According to r2SCAN+rVV10, an F atom (bonded to Cl, and to Al of the surface) of intact adsorbed ClF3 on amorphous Al2O3 bearing 7.2 OH groups per square nanometer (surface coverage 0.90 nm⁻²) (remark: one small patch, and a learned potential made the glass; the surface is metastable, as it has a lower form; at best metastable, as a reacted form is lower) has a bond length F-Cl of 1.91 Å, a bond length F-Al (to the surface) of 2.12 Å and a height above the adsorbate-free surface's top heavy atom of -1.6 Å.

At the r2SCAN+rVV10 level, an F atom (in ClF, which has no bond to the surface; bonded to Cl; accepting an H bond from O) of reacted ClF3 (split into ClF2 (on Hf) and F (on Hf)) on HfO2(-111) (monoclinic, hydroxylated, 2.3 terminal OH nm⁻² + 2.3 bridging OH nm⁻²) (surface coverage 0.76 nm⁻²) (remark: other products may be lower) shows a bond length F-Cl of 1.70 Å, a hydrogen-bond length from H to its acceptor (accepted from O) of 2.10 Å and a height above the adsorbate-free surface's top heavy atom of 2.0 Å.